Within r²SCAN, ScIrSb in Pnma, no. 62 is found to have a net magnetization of 0.00 Bohr magnetons per atom.